Simulation summary

| Formula | Space group | Case | Method | Remark | Result |
|---|---|---|---|---|---|
| KAu | Pm-3m, #221 | - | r2SCAN meta-GGA | - | average volume per atom 30 Å^3/atom |
| Ba3Ti3PO8 | P1, #1 | far pair | DFT (PBEsol) | doubtful | pair binding energy (negative = bound) -1.117 eV |